stannite Ag2CdGeSe4 [I-42m], start: HSE06, carriers: electrons / G₀W₀@HSE06 / electron effective mass m* from single-shot GW along the axis of smallest mass 0.11 m_e / maximum eigenvalue of the G0W0 electron effective mass tensor 0.12 m_e / assured electron density-of-states effective mass (G0W0) 0.11 m_e / G0W0 Fermi surface complexity factor for electrons 0.9 / assured Fermi surface complexity factor for electrons from G0W0 0.9